DFT results

Q: What does r2SCAN+rVV10 give for a surface N atom (bonded to 2 Si, and to Si of the adsorbate; 1.4 Å below the adsorbate-free surface's top heavy atom) beside the adsorbed product of the step N-H* + N-SiHCl2* → (N)2SiHCl* + HCl (earlier: SiHCl3 binds at N-H and loses Cl as HCl) on NH2/NH-terminated β-Si3N4(0001) with 6.0 NH2 nm⁻² and 6.0 NH nm⁻² (adsorbed at a surface density of 0.67 × 10¹⁴ per cm²) (remark: the product may have lower forms)?
A: The smallest bond length d(N–Si) is 1.75 Å, the N-Si bond length (max) is 1.76 Å and the N–Si(ads) bond length is 1.74 Å.